{"compound": "interstitial F in amorphous InGaZnO4 of low density (4.75 g/cm³)", "system": "at a site where it rests at charge -1 as a fluoride ion, with F bonded to In at 2.09 Å, In at 2.26 Å, Fermi level at the conduction band minimum, against ½F2", "method": "r2SCAN", "remark": "a learned potential made the glass; not checked against measurements; one site in one model", "energy of formation for charge state -1 [eV]": -3.59}
{"compound": "gaseous SFCl", "system": "name: chlorofluorosulfur", "method": "ωB97X-D3(BJ)", "S Hirshfeld charge [e]": 0.15, "F Hirshfeld charge [e]": -0.11, "Cl Hirshfeld charge [e]": -0.04}